| formula | space group | case | functional | computed electronic band gap [eV] |
|---|---|---|---|---|
| V2Fe | P-3m1 | at 7.5 GPa | HISS | 0.00 |
| AlGaScN$_{3}$ | I4mm | at 10 GPa | LDA | 0.56 |